First-principles data

According to rev-vdW-DF2, an ordered monolayer of the thiol C10H5F17S (R-SH → RS* + ½ H2, R = 1H,1H,2H,2H-perfluorodecyl) on pristine (111) facet of Ir (grafting density 2.24 molecules/nm², 1 per simulation cell) (remark: not checked against measurements) has a work function of the uncoated surface of 5.79 eV.